free-standing (100)-cut slab of Pbca TiO$_2$ (brookite) containing 8 layers of metal atoms, bare slab, Miller indices for a 9.2 × 5.4 × 5.1 Å cell
functional: PBEsol on r²SCAN+rVV10 geometries
remark: not checked against measurements; these methods wrongly put other TiO2 phases below rutile
total energy referenced to the bulk rutile structure (space group P42/mnm): 177.7 meV per cation
ΔE$_{bulk}$ of the parent crystal vs. rutile (P42/mnm): -41.9 meV per cation